Computed values

| Crystal | Case | Functional | Remark | Calculated bandgap (Eg) of the slab model before recoil momentum is imparted [eV] |
|---|---|---|---|---|
| rearranged form of amorphous SiO2 with OH | recoil ejection of Si(OH) from the surface, kick along the outward normal to the group Si(OH) as a whole, which has 3 Si-O bonds to the surface and whose Si lies 1.69 Å below the highest atom, 1.45 nm² cell at 0 K | r2SCAN | a learned potential made the glass; on a coarse k-mesh that may miss the band edges | 6.51 |
| 4H-SiC(0001), with one OH on each top Si atom | recoil ejection of Si(OH) from the surface, 0.98 nm² cell, 0 K, initial velocity along the outward normal given to the whole Si(OH) unit, which is anchored by 3 Si-C bonds and whose Si sits 2.06 Å below the top atom | r2SCAN | on a coarse k-mesh that may miss the band edges | 3.10 |